Calculated properties

V2In (space group Cmcm) by TM (remark: doubtful: the cell isn't fully relaxed) => reflectance at 589 nm 55.71 %, refractive index at 589 nm 3.760, extinction coefficient at 589 nm 3.361, refractive index at 193 nm 1.546, extinction coefficient at 193 nm 2.397
Zn$_5$OTe$_4$ (space group I$\bar{4}$) by LDA => ΔE$_f$ -0.57 eV per atom
Mg$_4$MnCd$_3$S$_4$Te$_4$ (space group Cm), uniaxially strained by +3% along [010] by TPSSh => highest spin magnetic moment among all atomic sites 4.442 μ_B
Li$_2$HgSiSe$_4$ (space group C2) by r²SCAN => V/N 24.4 Å^3/atom